PBEsol run on LiScPtSn [F-43m], +2% biaxial strain in the (001) plane finished: E(ε) − E(0) = 6.037 meV/atom, mean in-plane stress σ_∥ (positive = tensile) = 2.920 GPa
PET-OMat-S (machine-learned potential) run on zinc-blende GaSb [F-43m], +2% biaxial strain in the (001) plane, other dimensions held finished: E(ε) − E(0) = 7.226 meV/atom, mean in-plane stress σ_∥ (positive = tensile) = 1.772 GPa
r2SCAN run on mercury(II) molybdate [#15], biaxial ε_∥ = +2.4%, (100) plane finished: E(ε) − E(0) = 4.019 meV/atom, mean in-plane stress σ_∥ (positive = tensile) = 1.861 GPa
PBEsol run on InAlBP3 [#8], +2.4% [010] uniaxial strain finished: E(ε) − E(0) = 4.241 meV/atom, stress along the uniaxial loading direction (positive for tension) = 3.044 GPa
SevenNet-0 (machine-learned potential) run on ZrNbN2 [#123], applied [110]–[001] shear of +3.38% finished: E(ε) − E(0) = 1.444 meV/atom, shear stress τ = 1.186 GPa
MACE-MPA-0 (machine-learned potential) run on PdP2O6 [#53], [100] axis strained by +3%, remaining dimensions unchanged finished: E(ε) − E(0) = 4.843 meV/atom, stress along the uniaxial loading direction (positive for tension) = 3.379 GPa
r2SCAN+D3(BJ)-ATM run on In4GaP5 [I-4], -1.5% uniaxial strain along [100] finished: E(ε) − E(0) = 1.298 meV/atom, stress along the uniaxial loading direction (positive for tension) = -1.124 GPa
PET-MAD-S 1.6 (machine-learned potential) run on BaZnBO3F [#174], biaxial ε_∥ = +1%, (11-20) plane finished: E(ε) − E(0) = 1.083 meV/atom, mean in-plane stress σ_∥ (positive = tensile) = 1.288 GPa
r2SCAN+D3(BJ) run on calcium zinc oxysulfide [#186], -1.5% [11-20] uniaxial strain finished: E(ε) − E(0) = 1.313 meV/atom, stress along the uniaxial loading direction (positive for tension) = -1.659 GPa
r2SCAN-L run on delafossite copper aluminum oxide [#166], biaxial ε_∥ = +1%, (10-10) plane finished: E(ε) − E(0) = 2.755 meV/atom, mean in-plane stress σ_∥ (positive = tensile) = 4.654 GPa
PBEsol run on NaSrAlH6 [#216], applied [001]–[110] shear of +3% finished: E(ε) − E(0) = 0.823 meV/atom, shear stress τ = 0.810 GPa
r2SCAN run on 3C-aluminum nitride, +3% [001] uniaxial strain finished: E(ε) − E(0) = 5.972 meV/atom, stress along the uniaxial loading direction (positive for tension) = 6.543 GPa
PBEsol run on tantalum(V) nitride [#63], biaxial ε_∥ = +1.5%, (010) plane finished: E(ε) − E(0) = 7.569 meV/atom, mean in-plane stress σ_∥ (positive = tensile) = 6.316 GPa
r2SCAN run on CdHg5Te6 [#156], -0.8% [0001] uniaxial strain finished: E(ε) − E(0) = 0.328 meV/atom, stress along the uniaxial loading direction (positive for tension) = -0.362 GPa
LDA run on sphalerite (zinc sulfide), biaxial ε_∥ = +0.5%, (111) plane finished: E(ε) − E(0) = 0.495 meV/atom, mean in-plane stress σ_∥ (positive = tensile) = 0.807 GPa
r2SCAN run on YSc3O8 [#8], biaxial ε_∥ = +0.8%, (010) plane finished: E(ε) − E(0) = 1.204 meV/atom, mean in-plane stress σ_∥ (positive = tensile) = 2.176 GPa
SG4 run on GaB4As3PSb [P1], -2.4% uniaxial strain along [100], other dimensions held finished: E(ε) − E(0) = 6.335 meV/atom, stress along the uniaxial loading direction (positive for tension) = -5.502 GPa
PBEsol run on wurtzite boron arsenide, +1% equibiaxial strain in (10-10), other strain components zero finished: E(ε) − E(0) = 3.101 meV/atom, mean in-plane stress σ_∥ (positive = tensile) = 3.642 GPa
rVV10 run on coloradoite (mercury telluride), biaxial ε_∥ = -2.4%, (001) plane finished: E(ε) − E(0) = 3.858 meV/atom, mean in-plane stress σ_∥ (positive = tensile) = -0.716 GPa
PBEsol run on TeO3 [R-3c], +1.5% uniaxial strain along [0001] finished: E(ε) − E(0) = 1.482 meV/atom, stress along the uniaxial loading direction (positive for tension) = 2.832 GPa
PBEsol run on Pb2Cd2S3Se [R-3m], +2.4% shear strain between [1-100] and [0001] finished: E(ε) − E(0) = 1.511 meV/atom, shear stress τ = 0.871 GPa
r2SCAN run on CdIn2SnO6 [#146], +3% [1-100] uniaxial strain finished: E(ε) − E(0) = 6.218 meV/atom, stress along the uniaxial loading direction (positive for tension) = 5.161 GPa
PBEsol run on LiCa2AgBr6 [#146], +1.5% [1-100] uniaxial strain finished: E(ε) − E(0) = 0.417 meV/atom, stress along the uniaxial loading direction (positive for tension) = 0.320 GPa
SOGGA run on Na2CdSTe [#156], applied [1-100]–[0001] shear of +1.12% finished: E(ε) − E(0) = 0.153 meV/atom, shear stress τ = 0.181 GPa